Calculated properties

With DFT-r2SCAN, we obtain for the (100) surface plane of tetragonal Ge₂V (No. 139) (6.5 Å thick layer) a surface energy γ of 1.77 J/m2.
With DFT-r2SCAN, we obtain for the (100) surface plane of monoclinic AuCl₂K (No. 12) (12.2 Å thick layer) a surface energy γ of 0.09 J/m2.
Calculations on the (110) surface plane of tetragonal MgScZr₂ (No. 99) (6.7 Å thick layer) with DFT-PBEsol yield a vacuum work function of 3.53 eV.
Calculations on Ag substituting for Bi in skippenite (Bi2Se2Te) (R-3m) (1 in 14) with N12 (remark: doubtful: it includes the strain energy of another functional's geometry) yield a substitution energy of 1.89 eV.
Calculations on hexagonal GeNb₃Si₂Zr₃ (No. 189) with PET-MAD-S 1.6 (machine-learned potential) yield an incompressibility of 139 GPa.
With r2SCAN+rVV10, we obtain for In substituting for Nb (site 1 of 2) in NbRh (Pmma) (1 in 12) (remark: doubtful: it includes the strain energy of another functional's geometry) a substitution energy of 0.30 eV.
Calculations on the (110) surface plane of tetragonal Mg₅Pd₄Sn (No. 123) (8.8 Å thick layer) with DFT-PBEsol yield a density of states within about 0.2 eV of the Fermi energy of 0.386 states/eV per atom.
Calculations on a germanium substitutional on aluminum (next to 1 Ni and 7 Ru) in rhombohedral Al₇NiRu₆ (No. 148) (substituted fraction x = 1/14) with DFT-PBEsol yield a density of states within about 0.4 eV of the Fermi energy of 0.642 states/eV per atom.
Calculations on a thin film exposing the (110) face of AuCaPtSr (approx. thickness 8 Å, Cu instead of the outermost Au) with DFT-r2SCAN (remark: doubtful) yield a density of states within about 0.2 eV of the Fermi energy of 0.439 states/eV per atom.
Calculations on a hafnium substitutional on zirconium (site 1 of 2) in hexagonal CuGaZr (No. 187) (substituted fraction x = 1/12) with DFT-PBEsol yield a density of states within about 0.4 eV of the Fermi energy of 0.476 states/eV per atom.
Calculations on orthorhombic Ag₂Cd₄GaInSe₈ (No. 38) with HSEsol yield a calculated band gap of 1.15 eV.
With MACE-MPA-0+D3(BJ) (machine-learned potential), we obtain for rhombohedral Ge₃Pt₅Si₂Ti₅ (No. 160) a C44 of 54.35 GPa and a Voigt-Reuss-Hill Poisson ratio ν_VRH of 0.357.
Calculations on P substituting for As in Sb4AsTe7 (P-3m1) (1 in 4) with r2SCAN+D3(BJ) yield a substitution energy of 0.53 eV.
Calculations on the (001) surface plane of monoclinic AgGaOS (No. 14) (8.7 Å thick layer) with DFT-HSE06 yield a calculated band gap of 2.90 eV.
With DFT-r2SCAN, we obtain for the (112̄0) surface plane of rhombohedral CoW (No. 166) (5.4 Å thick layer) a density of states within about 0.2 eV of the Fermi energy of 0.980 states/eV per atom, a spin polarization near the Fermi level of -43.95 % and a maximum site-projected spin moment of 1.629 Bohr magnetons.
Calculations on the (101̄1) surface plane of rhombohedral PdPt₂Sb₂ (No. 166) (10.3 Å thick layer) with MACE-MPA-0 (machine-learned potential) yield a surface energy γ of 0.78 J/m2.
With DFT-r2SCAN, we obtain for a neutral oxygen vacancy defect (4-fold site) in orthorhombic BiFeO₄ (No. 65) (24-atom supercell) a density of states within about 0.4 eV of the Fermi energy of 0.098 states/eV per atom, a spin polarization near the Fermi level of 5.45 % and a maximum site-projected spin moment of 4.025 Bohr magnetons.
Calculations on the (010) surface plane of monoclinic AsS₂Sn₆Te₃ (No. 12) (6.4 Å thick layer) with DFT-HSE06 yield a vacuum work function of 4.43 eV.
Calculations on a sheet of Nb3TeI7 (P3m1) (1 layer) with rVV10 (remark: doubtful) yield an ionization potential of 4.88 eV.
Calculations on the (010) surface plane of monoclinic ordered Hg₀.₅Zn₀.₅S (No. 8) (3.9 Å thick layer) with MACE-MPA-0 (machine-learned potential) yield a surface energy γ of 0.18 J/m2.
Calculations on an iron substitutional on silicon (6-fold site) in hexagonal Pt₂Si₃ (No. 194) (16.7% Fe-doped) with PBEsol+DMFT yield a largest screened d-shell local moment in the paramagnetic phase of 2.501 Bohr magnetons and a largest equal-time local magnetic moment of any d shell of 2.725 Bohr magnetons.
With PET-MAD-S 1.6 (machine-learned potential), we obtain for monoclinic SSeSn₄Te₂ (No. 6) a formation energy from the elements of -0.35 eV per atom.
With DFT-PBEsol, we obtain for Ti substituting for Al (site 3 of 4) in Al4PAs3 (Pmn21) (1 in 16) a substitution energy of 0.94 eV.
With PET-OMat-S (machine-learned potential), we obtain for tetragonal Ni₂PdPtSi₂ (No. 99) a V/N of 12.9 A^3/atom.
With DFT-r2SCAN, we obtain for the (110) surface of Sc2ZnGa (Fm-3m) (9.3 Å film) a vacuum work function of 3.90 eV.
With MACE-MPA-0 (machine-learned potential), we obtain for orthorhombic Cd₂OS (No. 59) a V/N of 18.0 A^3/atom.
Calculations on a neutral nitrogen vacancy defect (site 4 of 7) in rhombohedral Al₃Ga₃InN₇ (No. 160) (42-atom host supercell, chemical potentials taken from the elemental phases) with DFT-r2SCAN yield a defect formation energy of 5.34 eV.
Calculations on a germanium substitutional on aluminum in hexagonal AlMg₆Zn (No. 187) (substituted fraction x = 1/6) with optPBE-vdW yield a density of states within about 0.4 eV of the Fermi energy of 0.377 states/eV per atom.
In the lab, undoped Ga2O3 (α, corundum, R-3c) shows a band gap of 5.1 eV. With DFT-PBEsol, we obtain for a hafnium substitutional on gallium in corundum-type Ga₂O₃ (substituted fraction x = 1/16) a calculated widest band gap in the vicinity of the Fermi level of 2.575 eV and a calculated energy gap between occupied and unoccupied states of 0.000 eV.
With mTASK, we obtain for the (112̄0) surface plane of rhombohedral Al₅AsP₃Sb (No. 160) (6.0 Å thick layer) a calculated E_g (direct) of 0.710 eV.
Calculations on a neutral tantalum-on-iridium antisite in orthorhombic IrSiTa (No. 62) (24-atom host supercell, chemical potentials taken from the elemental phases) with DFT-r2SCAN yield a defect formation energy of 2.23 eV.
Calculations on orthorhombic GeSSeSn (No. 59) with DFT-PBEsol (remark: without LO-TO splitting) yield a highest Γ-point phonon frequency of 180 cm^-1.